Task: estimate the DFT (LDA) result for a rutile cell of 16 TiO2 formula units in which 1 Be and 2 Sb occupy Ti sites (energetically most favorable arrangement found, no external stress, P1 space group, axes of the rutile parent cell with a ≤ b, single-domain fixed-cell response at 0 K) (remark: the same calculation in r2SCAN+rVV10 missed its lab check; the rutile cell is partly reconstructed; the rutile cell can't hold a distortion that may lower it; the cell is polar, so this may be a frozen ferroelectric's response; undoped rutile TiO2 comes out much too soft).
Answer: ε_r along c between E = −1 and +1 MV/cm 121, P(1 MV/cm) − P(0) along c in the stiffer sense 10.65 μC/cm2, W_st at 1 MV/cm (along c, stiffer sense) 5.06 J/cm³, field-induced polarisation along c at 1 MV/cm, softer sense 10.66 μC/cm2 and volumetric energy density stored on charging to 1 MV/cm along c with the softer bias polarity 5.05 J/cm³

Task: estimate the DFT-PBEsol result for perovskite BaZrO3 with 1 Zn for Zr and 1 O vacancy in 8 formula units (lowest arrangement found, stress-free, space group Cm, pseudocubic axes a ≤ b ≤ c, single domain at 0 K and fixed strain) (remark: not checked against measurements; the cell is polar, so this may be a frozen ferroelectric's response).
Answer: ε_r along c between E = −1 and +1 MV/cm 49.4, P(1 MV/cm) − P(0) along c in the stiffer sense 4.23 μC/cm2, W_st at 1 MV/cm (along c, stiffer sense) 2.09 J/cm³, field-induced polarisation along c at 1 MV/cm, softer sense 4.35 μC/cm2 and volumetric energy density stored on charging to 1 MV/cm along c with the softer bias polarity 2.16 J/cm³

Q: What does DFT-PBEsol give for (Ga, Cl) co-doped rutile TiO2 with 1 Ga replacing Ti and 1 Cl replacing O in 16 formula units (energetically preferred among the configurations studied, no residual stress, space group No. 8 (Cm), a ≤ b (ideal rutile host axes), monodomain at 0 K with strain held fixed) (remark: the same calculation in r2SCAN+rVV10 missed its lab check; the rutile cell can't hold a distortion that may lower it; the cell is polar, so this may be a frozen ferroelectric's response; undoped rutile TiO2 comes out much too soft)?
A: The ε_r along c between E = −1 and +1 MV/cm is 227, the P(1 MV/cm) − P(0) along c in the stiffer sense is 18.12 μC/cm2, the W_st at 1 MV/cm (along c, stiffer sense) is 8.50 J/cm³, the field-induced polarisation along c at 1 MV/cm, softer sense is 21.82 μC/cm2 and the volumetric energy density stored on charging to 1 MV/cm along c with the softer bias polarity is 10.39 J/cm³.

Task: estimate the DFT-PBEsol result for a perovskite superlattice with SrZrO3 and BaZrO3 layered parallel to the (001) plane (1:1 cation-plane layering, stress-free cell, P21/m symmetry, pc axes with a ≤ b, single domain at 0 K under fixed strain) (remark: not checked against measurements).
Answer: out-of-plane dielectric constant between fields of ±1 MV/cm 45.0, P(1 MV/cm) − P(0) normal to the layers 3.90 μC/cm2 and dielectric energy density under a field of 1 MV/cm applied normal to the layers 1.94 J/cm³

Task: estimate the DFT (LDA) result for perovskite SrZrO3 with 1 Ca for Zr and 1 O vacancy in 8 formula units (lowest arrangement found, stress-free, space group P1, pseudocubic axes a ≤ b ≤ c, single domain at 0 K and fixed strain) (remark: not checked against measurements; the cell is polar, so this may be a frozen ferroelectric's response).
Answer: ε_r along a between E = −1 and +1 MV/cm 40.3, P_ind at 1 MV/cm along the less polarizable of +a and −a 3.18 μC/cm2, a-axis stored energy density U at 1 MV/cm for the stiffer polarity 1.53 J/cm³, induced polarization P_ind (1 MV/cm, E ∥ a, softer sense) 3.78 μC/cm2 and ESD at 1 MV/cm along a (softer bias polarity) 1.93 J/cm³

Task: estimate the r2SCAN+rVV10 with PBEsol's Born charges and ε∞ result for zinc-doped TiO2 in the rutile phase (1 Zn replacing Ti, 1 Zn interstitial, 8-f.u. cell) (energetically most favorable arrangement found, no external stress, P1 space group, axes of the rutile parent cell with a ≤ b, single-domain fixed-cell response at 0 K) (remark: this method missed its lab check; functionals give different forms of the rutile cell; functionals disagree on whether it's polar; seems to include a switch that may be irreversible; the cell is polar, so this may be a frozen ferroelectric's response; undoped rutile TiO2 comes out much too soft).
Answer: ε_r along c between E = −1 and +1 MV/cm 178, P(1 MV/cm) − P(0) along c in the stiffer sense 8.40 μC/cm2, W_st at 1 MV/cm (along c, stiffer sense) 3.97 J/cm³, field-induced polarisation along c at 1 MV/cm, softer sense 22.95 μC/cm2 and volumetric energy density stored on charging to 1 MV/cm along c with the softer bias polarity 7.68 J/cm³

Q: What does DFT (LDA) give for rs-MgO (16-f.u. supercell, 4 Mg replaced with Zn) (one quasi-random cell, stress-free, space group Fmm2, pseudocubic axes a ≤ b ≤ c, single domain at 0 K and fixed strain) (remark: not checked against measurements; r2SCAN+rVV10 misses the rise in permittivity seen in real (Be,Mg)O films)?
A: The ε_r along c between E = −1 and +1 MV/cm is 11.9, the P_c(E_c = 1 MV/cm) − P_c(0) for a field along c is 0.96 μC/cm2 and the ESD at 1 MV/cm along c is 0.48 J/cm³.

Task: estimate the r2SCAN+rVV10 with PBEsol's Born charges and ε∞ result for anatase TiO2 with 2 Ti replaced by W and 1 Ti vacancy per 16 f.u. (space group C2, lowest-energy configuration sampled, fully relaxed at zero pressure, a ≤ b in the parent anatase frame, single domain, strain held fixed, 0 K) (remark: this method missed its lab check).
Answer: effective dielectric constant along the b axis over a ±1 MV/cm field range 56.1, field-induced polarization at 1 MV/cm along the b axis, for the stiffer field polarity 4.87 μC/cm2, stored energy density ∫E dP from 0 to 1 MV/cm along b, on the stiffer side of the P–E curve 2.41 J/cm³, ΔP_b from 0 to 1 MV/cm (E ∥ b, softer sense) 4.88 μC/cm2 and volumetric capacitive energy density at 1 MV cm⁻¹ along b, for the field sign giving the larger induced polarization 2.43 J/cm³